r2SCAN gives a (11-20)-oriented surface of Ti2RhNiSb2 in R3m (6.3 Å thick) a density of states within about 0.2 eV of the Fermi level of 0.624 states/eV per atom.